Computed values

crystal	space group	case	functional	remark	result
InGaTe	P3m1	+1% uniaxial strain along [0001]	PET-OMAD-S (machine-learned potential)	-	lowest zone-center optical phonon frequency (negative if imaginary) 71.49 1/cm
V2Al3	C2/m	-1% uniaxial strain along [001]	r²SCAN	-	maximum first-shell bond length around vanadium 2.707 Å; ⟨ε⊥⟩ 0.294 %
Ni5Ag	Cmmm	-	PET-OMat-S (machine-learned potential)	-	ΔHf 0.15 eV per atom
Au2CuPS4	I-4	-	HSE	-	calculated direct band gap 1.572 eV; direction-averaged hole mass mh (harmonic mean) 0.707 m_e
Ta10VMo	C2/m	-	r²SCAN	-	theoretical density 15.50 g cm⁻³; ⟨dNN⟩ 2.782 Å; lattice parameter a 9.260 Å; lattice constant b 6.543 Å; unit cell dimension c 7.297 Å; conventional unit-cell parameter β 108.5 °
Mg3Zn3SSe2Te3	Pm	-	r²SCAN	-	ΔHf -0.97 eV per atom
half-Heusler TiPdSn	F-43m	-	DFT-LDA	-	volume 18.7 Å^3/atom
Mg3ZnO4	C2/m	+0.8% biaxial strain in the (010) plane	HSE	-	calculated direct band gap 5.479 eV
Nb2InC	R3m	-	BEEF-vdW	-	DOS within ~0.2 eV of EF 0.439 states/eV per atom; Fermi-surface average of vF 4.301 10⁵ m/s
zinc-blende BN	-	+1% biaxial strain in the (111) plane, other dimensions held	PET-OMAD-S (machine-learned potential)	-	energy difference ΔE with respect to the unstrained lattice 3.509 meV per atom; ⟨σ∥⟩ (tension positive) 9.457 GPa
Sc3In3Sn2GeAl3	P-1	-	r²SCAN	-	ΔHf -0.32 eV per atom
LaYMn2Ru2P4	C222	-	GGA-PBEsol	-	aggregate compressional wave velocity VP 6.158 km s⁻¹; isotropic aggregate VS 3.644 km s⁻¹; θD^el 484.0 K
Ca3CdF4Cl4	Pm	-	DFT-LDA	doubtful: it includes the strain energy of another functional's geometry	ΔHf -2.98 eV per atom
In2GaAl2N5	R3m	-	r²SCAN	-	volume 12.6 Å^3/atom
LaZrTaO6	P-31c	-	r²SCAN+D3(BJ)-ATM	-	static dielectric constant κ 25.3
La4Rh4AgAu	C2/m	-	GGA-PBEsol	-	theoretical density 9.368 g cm⁻³; ⟨dNN⟩ 2.765 Å; lattice parameter a 7.936 Å; lattice constant b 7.705 Å; unit cell dimension c 7.630 Å; conventional unit-cell parameter β 104.9 °
NaScS2	R3m	-	GGA-PBEsol	-	static dielectric constant κ 15.9
TiIr5P	P4/mmm	-	HISS	-	calculated VBM–CBM gap 0.00 eV
Lu10CuAu	I4/mmm	+1.2% uniaxial strain along [001]	r²SCAN	-	lattice parameter a 4.811 Å; unit cell dimension c 27.68 Å; theoretical density 10.42 g cm⁻³; ⟨dNN⟩ 3.187 Å; minimum distance from Au to its nearest neighbors 2.972 Å; maximum first-shell bond length around gold 2.972 Å
LaSb2O4I	P4/mmm	-	mBEEF	-	volume 18.5 Å^3/atom
Sc2Y	P6/mmm	-	vdW-DF-cx	-	volume 25.9 Å^3/atom
CaAg2SiSe4	I222	-	r²SCAN+D3(BJ)	-	ΔHf -0.80 eV per atom
Sn2Sb2Te3Se2	Cm	-	GGA-PBEsol	doubtful: differences from other cells or methods may come from unequal k-meshes, smearings or other settings	largest normal-mode wavenumber at the simulation cell's Brillouin-zone center 149.7 1/cm
AuCd-type MoIr	-	-	r²SCAN+SOC	-	DOS within ~0.2 eV of EF 0.678 states/eV per atom; Fermi-surface average of vF 5.432 10⁵ m/s